Simulation summary

formula & space group & case & method & specific surface energy [J/m2] \\
\hline
Mn3 N4 Ni1 (310) surface & Pm-3m, no. 221 & - & r²SCAN & 1.37 \\
L12 ScAl3 (110) surface & Pm-3m, no. 221 & - & r²SCAN & 1.56 \\
Sb1 Yb1 Zr1 (001) surface & P4/nmm, no. 129 & - & r²SCAN & 0.57 \\
K1 Pr1 S2 (10-14) surface & R-3m, no. 166 & - & r²SCAN+rVV10 & 0.52 \\
As8 Cd3 Sn4 Zn1 (100) surface & P-4, no. 81 & - & r²SCAN+rVV10 & 0.75 \\
Ge1 Nb1 Si3 Ta1 (102) surface & P4mm, no. 99 & - & r²SCAN & 1.88 \\
Ba1 Ir2 Si2 (001) surface & P21/c, no. 14 & - & r²SCAN & 1.29 \\
CsPbBi & C2221 & (010) surface & r²SCAN & 0.17 \\
CdGe4Si4S & R3m & (11-20) surface & r²SCAN & 1.16 \\
B2 Se4 Zn1 (102) surface & I-4, no. 82 & - & r²SCAN+rVV10 & 0.59 \\
Hf1 Nb4 Ti1 (110) surface & P4/mmm, no. 123 & - & r²SCAN & 2.02 \\
Ba2 Hf1 La2 N2 O10 Ti3 (102) surface & P1, no. 1 & - & r²SCAN & 1.27 \\